Simulation summary

When the fluorine–zinc complex (F_O–Zn_Al) in alpha-Al2O3 (R-3c) (-1 charge state, S = 1/2, symmetry close to C1) is calculated with DD-PBE0 on HSE06 geometries (remark: this charge is never the stable one), the total aluminum spin population is 0.27 electrons, the total fluorine spin population is 0.16 electrons, the total oxygen spin population is 0.35 electrons and the total zinc spin population is 0.23 electrons.